Calculated properties

## trigonal SnO₂ in P3₁21, no. 152
r²SCAN results
energy relative to the P6222 structure: -87.87 meV/atom

## cubic TiO₂ in Fd-3m, no. 227
GFN1-xTB (tight binding) results
energy relative to the P6222 structure: 9.80 meV/atom

## alpha-quartz GeO2 in P3221
GGA-PBEsol results
remark: doubtful
energy relative to the P6222 structure: -85.92 meV/atom

## WSi2 in P6/mmm
rSCAN results
remark: doubtful: it includes the strain energy of another functional's geometry
energy relative to the P6222 structure: 681.2 meV/atom

## low cristobalite (SiO₂)
GGA-PBE results
energy relative to the P6222 structure: -11.97 meV/atom

## cubic TaSi₂ in Fm-3m, no. 225
MACE-MPA-0 (machine-learned potential) results
energy relative to the P6222 structure: 974.4 meV/atom

## tetragonal Mg₂Ni in I4/mcm, no. 140
LAK results
remark: doubtful: it includes the strain energy of another functional's geometry
energy relative to the P6222 structure: 2.03 meV/atom